Computed values

Formula  System  Functional  Remark  Result
free-standing Hf0.5Zr0.5O2 slab (parent phase: monoclinic P21/c, orientation: (-111), cation layers: 5)  Hf and Zr in alternate planes, with 6 H2O taken up on each face per 44 Å² cell  one-shot HSE06 on r2SCAN+rVV10 orbitals and geometries  not checked against measurements; some molecules are loosely bound and turn easily; sensitive to the arrangement of H; the k-mesh can miss a band edge  depth of the valence band maximum below the higher of the two surface vacuum levels 6.33 eV; ionization energy (IE) on the side with the lower vacuum energy 6.29 eV; χ (face with higher E_vac) 0.81 eV; electron affinity χ at the face with the lower vacuum level 0.77 eV; calculated energy gap (counting any surface states) 5.5 eV
a free-standing (100) film of 6 cation layers cut from monoclinic (P21/c) ZrO2  with 2 × (O replaced by 2 F) on each face per 28 Å² cell  HSE06 on r2SCAN+rVV10 geometries  this method missed its lab check; the k-mesh can miss a band edge  bulk-referenced ionization potential (average of the two surfaces) 8.46 eV
a free-standing (001) film of 6 cation layers cut from polar orthorhombic (Pca21) HfO2  polar axis c, with 2 HF taken up on each face per 26 Å² cell, faces named by its polarization as cut  one-shot HSE06 on r2SCAN+rVV10 orbitals and geometries  not checked against measurements; the film left that phase as it relaxed, and what it became depends on the search; sensitive to the arrangement of H; the k-mesh can miss a band edge  ionisation energy EI on the P+ side 7.51 eV; ionization energy of the negative polar surface 7.16 eV; electron affinity (EA) on the face with positive polarisation charge 1.57 eV; electron affinity E_vac − EC on the side with negative bound polarization charge 1.22 eV; calculated energy gap (counting any surface states) 5.9 eV
isolated slab with 6 metal-atom layers built from bulk P42/nmc HfO2 in the (101) orientation  indexed on a 3.6 × 3.6 × 5.2 Å cell, 1×2 cell, bare, doped with 2 Al for Hf and 1 O vacancy per 89 Å² cell, dopants in the middle layers  r2SCAN+rVV10  not checked against measurements; the doped film is only metastable; the k-mesh can miss a band edge  depth of the valence band maximum below the higher of the two surface vacuum levels 7.25 eV; ionization energy (IE) on the side with the lower vacuum energy 7.06 eV; χ (face with higher E_vac) 2.67 eV; electron affinity χ at the face with the lower vacuum level 2.48 eV; calculated energy gap (counting any surface states) 4.6 eV